First-principles data

1. cubic Al (aluminum) (Fm-3m, No. 225), freestanding 1.84-nm-thick (111)-oriented thin film, [10-1] transport, 8 ML slab, 300 K: PBEsol on rescaled r2SCAN geometries (remark: not checked against measurements) ballistic conductance per width 29.4 G₀/nm, ballistic conductance per cross-sectional area 1.23 ×10¹⁵ S/m², ratio to the bulk's ballistic conductance per area 0.842, ratio to the bulk's conductivity (at the same constant relaxation time) 0.692
2. wurtzite GaN with Be on 8.33% of the cation sites and Ge on 8.33% of the cation sites, stress-free, one quasi-random Ga40Be4Ge4N48 cell: DFT-r2SCAN (remark: not checked against measurements) electromechanical coupling kt² 0.9 %